In2V2O7 (C2/m, #12), (1 1 0) slab, 10.3 Å film; DFT-PBEsol; surface energy σ: 0.8 J m-2
Nb3V4Sn2 (P-3m1, #164), (11-20) slab, 6.7 Å film; DFT-HSE06; theoretical band gap: 0.0 eV